Computed values

Compound & Symmetry & System & Method & Remark & Result \\
\hline
B2 NiAl & Pm-3m & P on Ni's site & DFT-r2SCAN & not checked against measurements & isotropic principal value of the elastic dipole (positive if it expands the crystal) 5.5 eV \\
zinc-blende Si0.5Ge0.5 & F-43m, no. 216 & Co in an interstitial position (Co_{i}), alloy with ordered site occupancies, energetically preferred defect structure taken separately for each charge & DD-r2SCAN & not checked against measurements & isotropic principal value of the elastic dipole (positive if it expands the crystal) (charge +1, Fermi level at the valence band top) 2.8 eV \\
diamond cubic Si & Fd-3m & interstitial vanadium (V, which isn't a vacancy), in its lowest form at each charge & DFT-r2SCAN & the spin is unsure & isotropic principal value of the elastic dipole (positive if it expands the crystal) (charge 0) 2.4 eV \\
cubic Au & Fm-3m, no. 225 & Co at a substitutional site (CoAu) & DFT-PBEsol & this method missed its lab check & isotropic principal value of the elastic dipole (positive if it expands the crystal) -5.6 eV \\
fcc Al & - & vanadium at a substitutional site & DFT-PBEsol & this method missed its lab check & isotropic principal value of the elastic dipole (positive if it expands the crystal) -3.2 eV \\
B2 RuAl & Pm-3m, no. 221 & Au replacing Al (AuAl) & DFT-r2SCAN & not checked against measurements & isotropic principal value of the elastic dipole (positive if it expands the crystal) 6.9 eV \\
fluorite-type CoSi2 & Fm-3m, no. 225 & Si-site vacancy (VSi) & DFT-PBEsol & not checked against measurements & isotropic principal value of the elastic dipole (positive if it expands the crystal) -6.2 eV \\
face-centered cubic Ir & - & Co at a substitutional site (CoIr) & DFT-r2SCAN & the same calculation in PBEsol missed its lab check & isotropic principal value of the elastic dipole (positive if it expands the crystal) -5.5 eV \\
periclase (MgO) & - & Ga in an interstitial position (Ga_{i}), in the lowest-energy configuration along its migration path & DFT-HSE06 & a rival form or path lies close; not checked against measurements & isotropic principal value of the elastic dipole (positive if it expands the crystal) (charge +3, Fermi level at the valence band top) 31.4 eV \\
fcc Ag & - & P at a substitutional site (PAg) & RPBE & the same calculation in PBEsol missed its lab check & isotropic principal value of the elastic dipole (positive if it expands the crystal) -1.4 eV \\
zinc-blende SiC & - & Ni replacing Si (NiSi), lowest-energy structure taken separately for each charge & DFT-r2SCAN & not checked against measurements & isotropic principal value of the elastic dipole (positive if it expands the crystal) (charge -1, Fermi level at the valence band top) 3.9 eV \\
zinc-blende AlAs & F-43m, no. 216 & As-site vacancy (VAs), lowest-energy structure taken separately for each charge & DFT-r2SCAN & not checked against measurements & isotropic principal value of the elastic dipole (positive if it expands the crystal) (charge +3, Fermi level at the valence band top) 9.0 eV \\
Ta & Im-3m & Zr on Ta's site & DFT-PBEsol & this method missed its lab check & isotropic principal value of the elastic dipole (positive if it expands the crystal) 4.5 eV \\
zinc-blende GaP & F-43m, no. 216 & W replacing Ga (WGa), lowest-energy structure taken separately for each charge & DFT-HSE06 & not checked against measurements & isotropic principal value of the elastic dipole (positive if it expands the crystal) (charge -1, Fermi level at the valence band top) 0.6 eV \\
cubic diamond (C) & - & Ag at a substitutional site (AgC), lowest-energy structure taken separately for each charge & DD-r2SCAN & - & isotropic principal value of the elastic dipole (positive if it expands the crystal) (charge 0) 40.6 eV \\
fcc Rh & - & H in an interstitial position (H_{i}), in the lowest-energy configuration along its migration path & DFT-PBEsol & this method missed its lab check & isotropic principal value of the elastic dipole (positive if it expands the crystal) 4.5 eV \\
osbornite (TiN) & - & Cl replacing N (ClN) & RPBE & not checked against measurements & isotropic principal value of the elastic dipole (positive if it expands the crystal) 21.1 eV \\
diamond-cubic Ge & Fd-3m, no. 227 & F in an interstitial position (F_{i}), lowest-energy structure taken separately for each charge & DFT-HSE06 & - & isotropic principal value of the elastic dipole (positive if it expands the crystal) (charge -1, Fermi level at the valence band top) 2.8 eV \\
fcc Ni & - & In at a substitutional site (InNi) & DFT-PBEsol & the same calculation in RPBE missed its lab check & isotropic principal value of the elastic dipole (positive if it expands the crystal) 12.1 eV \\
CaF2-type NiSi2 & - & P replacing Ni (PNi) & RPBE & not checked against measurements & isotropic principal value of the elastic dipole (positive if it expands the crystal) 7.9 eV \\
body-centered cubic Mo & - & lattice vacancy (VMo), in the lowest-energy configuration along its migration path & DFT-r2SCAN & the same calculation in PBEsol missed its lab check & isotropic principal value of the elastic dipole (positive if it expands the crystal) -9.4 eV \\
fcc Cu & - & Rh at a substitutional site (RhCu) & DFT-r2SCAN & the same calculation in PBEsol missed its lab check & isotropic principal value of the elastic dipole (positive if it expands the crystal) 3.1 eV \\